First-principles data

[optB88-vdW//rev-vdW-DF2] SiH3OC(CH3)(CHC(CH3)(O))* → acac* + SiH3* on Mo(111), acac: acetylacetonate (remark: the same calculation in rev-vdW-DF2 missed its lab check; it probably has a faster way to split; only an estimate, as no saddle converged): energy of the transition state relative to the gas-phase reactant = -3.58 eV
[transition-state theory on rev-vdW-DF2//r²SCAN+rVV10 (no better than guessing on published processes)] bare Cu(111) versus amorphous HfO2 with 6.7 OH per nm², initial uptake of HfI4 after the inhibitor bis(dimethylamino)dimethylsilane (100 Pa; a full layer wherever it stays), precursor at 10 Pa (remark: this method missed its lab check on sticking probabilities; first steps on ideal surfaces, not a film's selectivity; one patch of a glass that a learned potential made; this approach missed its lab check on selectivity; uptake on Cu(111) may be too high; uptake on HfO2 may be too high): log10 of the uptake rate on Cu(111) over that on HfO2 (150 °C) = 0.1, log10 of the uptake rate on Cu(111) over that on HfO2 (250 °C) = 0.7, log10 of the uptake rate on Cu(111) over that on HfO2 (350 °C) = 0.6
[PBEsol] argutite (germanium dioxide), interstitial Mn (Mn_i) diffusion, path: the lowest for long-range travel along one line, charge +3 (remark: the supercell may bias an open shell's anisotropy; not checked against measurements): slope of the migration barrier with tensile biaxial strain in the (001) plane = -58 meV/%, slope of the migration barrier with tensile strain under uniaxial stress along [100] = -14 meV/%
[transition-state theory on ωB97M-V//r²SCAN+rVV10 (no better than guessing on published processes)] dimerized Si(100) (2×1) with one Si-H bond on every dimer atom vs. a-SiO2 with [OH] = 4.1 nm⁻², initial uptake of HfCl4 after the inhibitor butylphosphonic acid (100 Pa; a layer with a one-molecule gap in each cell wherever it stays), precursor pressure of 10 Pa (remark: r2SCAN+rVV10 missed its lab check on sticking probabilities; first steps on ideal surfaces, not a film's selectivity; one patch of a glass that a learned potential made; the limits are for a further step that takes 1 s or no time; the slab has a lower form; this approach missed its lab check on selectivity; uptake on SiO2 may be too high): lower limit of log10 of the uptake rate on H-terminated Si over that on SiO2 (150 °C) = -20.3, lower limit of log10 of the uptake rate on H-terminated Si over that on SiO2 (250 °C) = -17.3, lower limit of log10 of the uptake rate on H-terminated Si over that on SiO2 (350 °C) = -15.2, upper limit of log10 of the uptake rate on H-terminated Si over that on SiO2 (150 °C) = -13.4, upper limit of log10 of the uptake rate on H-terminated Si over that on SiO2 (250 °C) = -11.7, upper limit of log10 of the uptake rate on H-terminated Si over that on SiO2 (350 °C) = -10.5
[ωB97M-V/SMD//B3LYP-D4] first intermediate in the aqueous cleavage of the Si-O bond of Si(CH3)(OH)2-OSiH3 (a cluster model of a low-k organosilicate) by two HF, 3 further explicit waters, etchant at 1 mol/L, its parts already together, associative path; at this point: adduct: Si-O Wiberg bond order (bond to the leaving group) = 0.45, intrinsic atomic orbital charge on the central Si = 1.82 e, intrinsic atomic orbital charge on the leaving O = -0.96 e, Si-F Wiberg bond order (new bond) = 0.48
[r2SCAN] sinoite (disilicon dinitride oxide), interstitial Li (Li_i) diffusion, path: the lowest for long-range travel along one line, charge +1 (remark: not checked against measurements): lowest principal value of the saddle's elastic dipole less the ground state's orientation average (positive if it expands the crystal) = 1.6 eV, middle principal value of the saddle's elastic dipole less the ground state's orientation average (positive if it expands the crystal) = 4.3 eV, highest principal value of the saddle's elastic dipole less the ground state's orientation average (positive if it expands the crystal) = 7.0 eV
[r2SCAN] interstitially incorporated Mg in amorphous Cu50Ta50, geometry-optimized from the largest cavities, site average (remark: not checked against measurements; a learned potential made the glass): solution energy (against bulk Mg) = 0.82 eV, solution energy at the easiest hop's saddle (against bulk Mg) = 2.21 eV
[r²SCAN+rVV10] 3R-molybdenum disulfide (space group R3m), substitutional As impurity at the Mo site (As_Mo): Bader charge of the As atom (defect charge 0) = 0.95 e, Bader charge of the As atom (defect charge -1) = 0.96 e, Bader charge of the As atom (defect charge -2) = 0.91 e
[transition-state theory on HSE06-D3(BJ)//r²SCAN+rVV10] amorphous WO3 slab with a surface OH density of 4.1 per nm², modeling the native oxide on tungsten, reaction Hf(NMe2)4 → HfC8H24N4(H2)* (in which the surface's O-H bond parts, with what it took from the surface in brackets; Hf(NMe2)4 = tetrakis(dimethylamido)hafnium) at a full inhibitor layer of acetic acid (bound by AcOH + OH* → C2H3O2* + H2O; 3.4 per nm²), less one molecule per cell,, 1.46 nm² supercell, gas pressure 10 Pa (remark: not checked against measurements; one patch of a glass that a learned potential made; with estimated vibrations): log10 of the net rate per site in s⁻¹, ignoring competing reactions (150 °C) = 0.6, log10 of the net rate per site in s⁻¹, ignoring competing reactions (250 °C) = -0.5, log10 of the net rate per site in s⁻¹, ignoring competing reactions (350 °C) = -1.3
[rev-vdW-DF2] sublimation 1/2 Al2(dmae)2(Me)4(s) → AlC6H16NO(g), molecular crystal, space group Pccn, 4 formula units per primitive cell, hypothetical packing copied from the In analogue (remark: this method missed its lab check on differences between like compounds; probably too high, as the crystal has no thermal expansion or disorder): sublimation entropy at 298 K and 1 bar = 218 J/(mol K)
[scalar-relativistic CCSD(T)] krypton–xenon neutral-atom pair in isolation, lowest state found, E(AB) − E(A) − E(B) (remark: the same calculation in r2SCAN missed its lab check on noble gases' repulsion below 80 eV): interaction energy (0.35 Å apart) = 7735.5 eV, interaction energy (0.4 Å apart) = 5339.9 eV, interaction energy (0.7 Å apart) = 988.2 eV, interaction energy (0.8 Å apart) = 605.2 eV, interaction energy (0.9 Å apart) = 387.4 eV, interaction energy (1 Å apart) = 260.3 eV
[HSE06 on r²SCAN+rVV10 geometries] single-layer NbOCl2 with the NbOI2-type structure, subjected to -4% biaxial strain, after structural optimization of a polar input geometry (remark: not checked against measurements; it has no polar well): theoretical band gap = 1.83 eV
[r²SCAN-D4//ωB97X-D3(BJ)] the gas-phase dissociative ionization e⁻ + HfCp2(OH) → HfCp(OH) + Cp⁺ + 2 e⁻ (remark: not checked against measurements): thermochemical threshold energy at 0 K = 12.57 eV
[a collision-limit estimate on r²SCAN-D4//PBE0-D3(BJ)] gas-phase reaction Rh(C5Me5)(CO)2 → Rh(C5Me5)(CO) + CO (remark: not checked against measurements; the program warned about an electronic state; a ground state's spin is unsure): log10 of an upper bound on the high-pressure rate constant in s⁻¹ (200 °C) = -9.0, log10 of an upper bound on the high-pressure rate constant in s⁻¹ (300 °C) = -4.3, log10 of an upper bound on the high-pressure rate constant in s⁻¹ (400 °C) = -0.9
[PBEsol + dilute-defect thermodynamics] orthorhombic zirconium disilicide (space group Cmcm), 0.2 at.% Zr-rich (remark: the same calculation in r2SCAN missed its lab check on diffusion in compounds; a lower path may exist): effective activation energy at 300 °C of diffusion by the Si antisite-vacancy pair, formation plus migration (along b) = 13.69 eV, effective activation energy at 300 °C of diffusion by the Zr antisite-vacancy pair, formation plus migration (along b) = 2.45 eV, effective activation energy at 300 °C of diffusion by the Zr interstitial, formation plus migration (along b) = 8.10 eV
[r²SCAN+rVV10] Ga adatom on substrate-free graphene with a 5/7-ring tilt grain boundary of misorientation 21.8°, where the atom settles on the sheet (remark: this method missed its lab check): distance from the sheet's mid-plane = 2.20 Å
[rev-vdW-DF2] the reaction CH2CCH* → CH2* + CHC* on Si-terminated NiSi2(111): C-C distance in the transition state (breaking bond) = 2.83 Å, magnitude of the transition state's imaginary frequency (rigid slab) = 228 cm-1, net Bader charge on the adsorbate in the transition state = -2.32 e, zero-point correction to the forward barrier = -0.14 eV
[RPBE ΔSCF on r²SCAN+rVV10 geometries] O(2×2)/Ru(0001) surface with hcp-site O at 1/4 ML coverage, C atom (in C2H5; bonded to 3 H and C) of reacted GaEt3 (split into C4H10Ga (on Ru) and C2H5 (on Ru)), adsorbed at an areal density of 0.99/nm² (remark: not checked against measurements; other products may be lower): core-level C 1s binding-energy shift (relative to C bonded to 3 H and C in gaseous GaEt3, after adding the adsorbate-free surface's work function) = -1.45 eV
[r2SCAN] underdense amorphous InGaZnO4 of density 5.24 g/cm³, O atom (bonded to 2 In, 1 Ga and 1 Zn; 2.92 Å from the defect) at an O vacancy holding two H (charge 0; as two H on metals; the missing O was bonded to 2 Ga and 1 Zn; nearest metals Ga at 1.9 Å, Zn at 2.1 Å, Ga at 2.2 Å, In at 3.4 Å and Ga at 3.7 Å) (remark: such values missed their lab check; a learned potential made the glass): quadrupole coupling C_Q of ¹⁷O = 2.40 MHz, field-gradient asymmetry η = 0.62
[r²SCAN+rVV10 with HSE06 band edges] 1T-hafnium disulfide (space group P-3m1), substitutional Ge impurity at the Hf site (Ge_Hf), each chemical potential set to the energy per atom of the pure element (remark: not checked against measurements): formation energy with Fermi level in mid gap = 5.31 eV, most stable charge with Fermi level in mid gap = 0.00 e
[scalar-relativistic r²SCAN] nitrogen–hafnium neutral-atom pair in isolation, lowest electronic state found, interaction energy divided by the bare nuclear Coulomb repulsion (remark: not checked against measurements; lacks spin-orbit coupling, which matters here): screening function (1.4 Å apart) = -0.000338, screening function (1.5 Å apart) = -0.000860
[harmonic transition-state theory on RPBE//rev-vdW-DF2] reaction Al(iPr-amd)(C2H5)* → Al(C2H5)* + iPr-amd* on Al-terminated θ-CuAl2(001), iPr-amd: N,N'-diisopropylacetamidinate (remark: DFT didn't follow the whole path): log10 of the forward rate constant in s⁻¹ (200 °C) = 4.3, log10 of the forward rate constant in s⁻¹ (300 °C) = 6.0, log10 of the forward rate constant in s⁻¹ (400 °C) = 7.2, log10 of the backward rate constant in s⁻¹ (300 °C, per site at unit coverages) = 0.3
[r²SCAN on r²SCAN+rVV10 geometries] dried non-crystalline SiO2 with strained, surface-exposed Si and free OH at an areal density of 1.4 nm⁻², Si atom (in H5Si2; bonded to 3 H and Si) of reacted Si2H6 (split into H5Si2 (on O) and H (on Si)), adsorbed at an areal density of 0.69/nm² (remark: one small patch, and a learned potential made the glass; the surface is metastable, as it has a lower form; other products may be lower): Bader charge of Si (ground state) = 2.11 e, Bader charge of Si (with the core hole, counting its charge) = 0.88 e, adsorbate's gain of Bader electrons with the core hole (which overstates the charge transfer) = 0.11
[PBEsol] pseudomorphic Cu on Pd(100) (remark: the same calculation in r2SCAN+rVV10 missed its lab check on wetting): energy per atom to add monolayer 1 from the unstrained bulk metal (negative if it wets) = -0.16 eV, energy per atom to add monolayer 2 from the unstrained bulk metal = 0.00 eV, energy per atom to add monolayer 3 from the unstrained bulk metal = 0.02 eV, change in surface energy from the first monolayer, against the bulk metal = -0.33 J/m², binding energy per atom of the first monolayer against free atoms (positive if bound) = 4.23 eV, energy per atom to bury the first monolayer under the substrate's top layer = -0.08 eV
[harmonic transition-state theory on optB88-vdW//rev-vdW-DF2] reaction CuO(iPr-amd)* → Cu(iPr-amd)* + O* on Cu(111), iPr-amd: N,N'-diisopropylacetamidinate (remark: the same calculation in rev-vdW-DF2 missed its lab check on barriers; the saddle has no imaginary mode on a rigid slab): log10 of the forward rate constant in s⁻¹ (200 °C) = 4.8, log10 of the forward rate constant in s⁻¹ (300 °C) = 6.2, log10 of the forward rate constant in s⁻¹ (400 °C) = 7.1, log10 of the backward rate constant in s⁻¹ (300 °C, per site at unit coverages) = 10.0
[r²SCAN+rVV10] rock-salt MgO with 1 Be for Mg in 16 formula units, (001) film clamped to the lattice of VN, space group Cm, pseudocubic axes a ≤ b (remark: this method missed its lab check; r2SCAN+rVV10 missed a lab check of how strain shifts anatase's soft mode): soft-mode frequency along a = 500 cm-1, soft-mode frequency along b = 500 cm-1, soft-mode frequency along c = 356 cm-1, soft-mode share of the ionic permittivity along a = 0.19, soft-mode share of the ionic permittivity along b = 0.19, soft-mode share of the ionic permittivity along c = 0.26
[transition-state theory on PBEsol] single Ru adatom on a 1-ML pseudomorphic Ag overlayer on Pt(111) (remark: not checked against measurements; the added element's arrangement is assumed; only a scale, as the barrier is under 3 kT): rate per path of hopping in the easiest direction (25 °C) = 1.8e+11 s⁻¹, rate per path of hopping in the easiest direction (100 °C) = 2.9e+11 s⁻¹, rate per path of hopping in the easiest direction (250 °C) = 5e+11 s⁻¹, rate per path of hopping in the easiest direction (400 °C) = 6.7e+11 s⁻¹
[RPBE] Σ9 (110) twist grain boundary in fcc Ir (remark: the same calculation in r2SCAN missed its lab check): grain boundary energy = 1.851 J/m²
[ωB97M-V//ωB97X-D3(BJ)] RhBr2⁺ + Br dissociation pathway of isolated RhBr3⁺ (remark: not checked against measurements; a ground state's spin is unsure; the ion may have a lower form): dissociation energy at 0 K = 1.52 eV
[transition-state theory with Eckart tunneling on ωB97M-V//ωB97X-D3(BJ)] gas-phase reaction SiCl3(CH2CH2CH3) + cyclo[CH2SiH2CH2SiH2] → SiCl2(CH2CH2CH3)(CH2SiH2CH2SiH2Cl), second reactant: a molecular model of a carbosilane ring of two Si; surface modeled: a low-k organosilicate (remark: not checked against measurements): log10 of the reaction probability per collision (100 °C, high-pressure limit) = -31.0, log10 of the reaction probability per collision (200 °C, high-pressure limit) = -25.9, log10 of the reaction probability per collision (300 °C, high-pressure limit) = -22.5, log10 of the reaction probability per collision (400 °C, high-pressure limit) = -20.1
[rev-vdW-DF2] CoI2* on Co(0001) (remark: this method missed its lab check): adsorption energy (negative if bound) = -4.23 eV, formation energy (against Co(s), HI(g) and H2(g)) = -3.15 eV
[HSE06 (partly with r²SCAN force constants) + T-matrix] 4H-SiC (space group P63mc), Pt on Si's site, 4H polytype, hexagonal (h) Si site, charge +2 (remark: not checked against measurements; the defect's scattering is probably a little low; a weak resonance can come from the cell's size; from a small supercell, whose images affect the defect strongly): resonant phonon-scattering frequency = 3.3 THz